First-principles data

1. orthorhombic Sn3AgCd2Sc3 (space group Amm2, orthorhombic): PBE (remark: doubtful) density of states N(E) averaged over approximately EF ± 0.4 eV 0.686 states/eV per atom
2. monoclinic InAlMg2 (space group P2/m, monoclinic): LDA density of states N(E) averaged over approximately EF ± 0.4 eV 0.392 states/eV per atom, mixing energy relative to MgAl and MgIn in the R-3m structure 21.11 meV atom⁻¹
3. InTi2C MAX phase, substitutional silver impurity at the indium site, 25% Ag: revTPSS density of states N(E) averaged over approximately EF ± 0.4 eV 0.490 states/eV per atom
4. trigonal Si5C3 (space group P3m1, trigonal): GFN1-xTB (tight binding) density of states N(E) averaged over approximately EF ± 0.4 eV 0.151 states/eV per atom, alloy formation energy referenced to the P63/mmc phases of carbon and silicon 269.5 meV atom⁻¹